{"compound": "(001) Ge1 Mn4 S8 surface", "space_group": "F-43m", "system": "9.3 Å film", "method": "PBEsol+DMFT", "calculated energy band gap [eV]": 0.00}
{"compound": "Fe1 Ir2", "space_group": "P-3m1", "method": "vdW-DF-cx", "magnetization M [μ_B/atom]": 0.83}
{"compound": "TiSe2", "system": "(001) film, about 8 Å thick", "method": "GGA-PBEsol", "work function φ [eV]": 5.40}
{"compound": "(010) Pb3 Se2 Sn1 Te2 surface", "space_group": "Cm", "system": "6.6 Å film", "method": "PET-OMat-S (machine-learned potential)", "specific surface energy [J/m^2]": 0.36}
{"compound": "Fe1 Pt4", "space_group": "I4/m", "method": "GGA-PBEsol", "minimum optical phonon frequency ω_min at the Γ point (imaginary modes negative) [cm⁻¹]": 101.4}
{"compound": "Ni1 Pt1 Sr6", "space_group": "P312", "method": "r²SCAN", "remark": "doubtful: the average over energy may be far from the value at the Fermi level itself, and can even change the other way", "DOS near EF (about ±0.4 eV) [states/eV per atom]": 0.647}
{"compound": "As2 Cd1", "space_group": "P41212", "lab value": "As2 Cd1 (I4122): band gap 1.0 eV (298 K)", "method": "HSE", "calculated widest band gap in the vicinity of the Fermi level [eV]": 1.503, "calculated energy of the lowest unoccupied state relative to the highest occupied state [eV]": 1.503}
{"compound": "Ga3 Ge1 Sc4", "space_group": "Pmm2", "method": "GGA-PBEsol", "DOS near EF (about ±0.4 eV) [states/eV per atom]": 0.731}
{"compound": "Li1 O6 Pb2 Tl1", "space_group": "R3", "system": "In_Pb (site 2 of 2), 1 in 8", "method": "r²SCAN+rVV10", "remark": "doubtful: it includes the strain energy of another functional's geometry", "substitution energy E_sub [eV]": -0.23}
{"compound": "ScIrAl2", "space_group": "Cmcm", "method": "SevenNet-0 (machine-learned potential)", "ΔHf [eV per atom]": -0.88}
{"compound": "Mg3Cu8Zn", "space_group": "Cm", "system": "neutral Cu vacancy (site 5 of 6), 36-atom cell", "method": "r²SCAN", "DOS near EF (about ±0.4 eV) [states/eV per atom]": 0.348}
{"compound": "Al1 N1", "space_group": "F-43m", "system": "Hf_Al, 6.25% Hf", "lab value": "undoped Al1 N1 (zinc blende, F-43m): band gap 5.34 eV (indirect)", "method": "r²SCAN", "calculated widest band gap in the vicinity of the Fermi level [eV]": 3.818, "calculated energy of the lowest unoccupied state relative to the highest occupied state [eV]": 0.000}
{"compound": "hexagonal perovskite Ba5Ta4O15", "method": "GGA-PBEsol", "orientationally averaged effective hole mass (harmonic average) [m_e]": 1.484}
{"compound": "Ca3 Cu2 Sb4 Zn2", "space_group": "P-3m1", "system": "Li_Zn, 1 in 6", "method": "GGA-PBEsol", "substitution energy E_sub [eV]": -0.92}
{"compound": "(110) Fe1 Ni4 Pt4 surface", "space_group": "I4/mmm", "system": "11.1 Å film", "method": "r²SCAN", "magnetization M [μ_B/atom]": 0.91}
{"compound": "Cd3 Mg1 S3 Se1", "space_group": "P3m1", "method": "DFT-LDA", "remark": "doubtful: it includes the strain energy of another functional's geometry", "ΔHf [eV per atom]": -0.80}
{"compound": "α-cristobalite BeF2", "space_group": "P41212", "system": "(001) surface, 6.6 Å film", "method": "HSE12", "remark": "doubtful: it includes the strain energy of another functional's geometry", "specific surface energy [J/m^2]": 0.73}
{"compound": "Ca2AlSi", "space_group": "Amm2", "method": "PET-OMat-S (machine-learned potential)", "isotropic shear modulus μ (Hill approximation) [GPa]": 31.82, "Hill-averaged Young's modulus [GPa]": 76.43, "polycrystalline Poisson's ratio ν (Hill average)": 0.201, "longitudinal sound speed in the polycrystalline material [km/s]": 6.279, "transverse acoustic velocity vT in polycrystalline form [km/s]": 3.842, "Debye temperature ΘD from the average sound velocity [K]": 426.1}
{"compound": "(010) Sc6 Si1 Zn5 surface", "space_group": "Cmmm", "system": "7.0 Å film", "method": "r²SCAN", "work function φ [eV]": 4.01}
{"compound": "VMo2CrN4", "space_group": "P3m1", "method": "MACE-MPA-0 (machine-learned potential)", "B0 [GPa]": 358}
{"compound": "C3 Ge1 Si4", "space_group": "Amm2", "system": "neutral Vac_Si (next to 2 C), 32-atom cell", "method": "r²SCAN", "largest displacement magnitude among host-lattice atoms [Å]": 0.499}
{"compound": "Cu5 Pt3", "space_group": "R-3m", "system": "Ga_Pt, 1 in 12", "method": "HSE", "DOS near EF (about ±0.4 eV) [states/eV per atom]": 0.311}
{"compound": "Sb1 Sc1 Sr1", "space_group": "P4/nmm", "method": "GGA-PBEsol", "ΔHf [eV per atom]": -0.82}
{"compound": "(010) Pb1 Sr2 surface", "space_group": "Pnma", "system": "10.9 Å film", "method": "HSE", "remark": "doubtful: it includes the strain energy of another functional's geometry", "specific surface energy [J/m^2]": 0.60}